Computed values

* fluorinated monoclinic HfO2(-111), with 18.3 F per nm², surface Hf atom (bonded to 7 O and F; 5.5 Å below the adsorbate-free surface's top heavy atom) beside intact adsorbed AlMe3, coverage 0.76 per nm²: PBEsol ΔSCF on r2SCAN+rVV10 geometries (remark: its lab check passed, but had no case like this; the surface is metastable, as it has a lower form; partly dissociated, with a bond stretched by over 18%; at best metastable, as a reacted form is lower; a bond of the surface opens; less sure for a transition metal in a compound) Hf 4f7/2 core-level shift with respect to the substrate line 0.02 eV